Simulation summary

When W diffusion along the coincidence interface of Ru(0001) with Ti(0001) (heterointerface cell of 16:13 surface cells at 13.9°, Ti lattice strained to fit by 2.2% and 2.2%) is calculated with r2SCAN (remark: this method missed its lab check; an idealized interface; metastable, as the host can rebuild around the defect), the E(W_Ru + V_Ru pair) − E(most stable W state there) is 1.96 eV and the energy of the W interstitial/interstitialcy relative to the lowest-energy W configuration there is 0.30 eV.